DFT results

## Ba2Pt6GeAs (R-3m), Pb substituting for As, 1 in 4
hybrid DFT (HSE06) results
density of states within about 0.4 eV of the Fermi level: 0.274 states/eV per atom

## orthorhombic O₄TaTi (Cmm2), Pt-on-Ti substitution (PtTi) (site 2 of 3), substitution level 1/6
PBEsol+DMFT results
largest lasting moment of a d shell in the paramagnet: 0.883 μB
largest instantaneous moment of a d shell: 1.376 μB